Sm2YAu3Sb4 (I-42d) by r2SCAN => ρ 9.84 g/cm^3, decomposition energy ΔEd (compound minus competing phases) 1 meV per atom
Rb2Si4O9 (P63/m) by r2SCAN+rVV10 => ρ 3.82 g/cm^3, decomposition energy ΔEd (compound minus competing phases) -14 meV per atom, cohesive energy (E_coh) 5.99 eV/atom [experimental value: Rb2Si4O9 (amorphous): density = 2.862 g/cm³]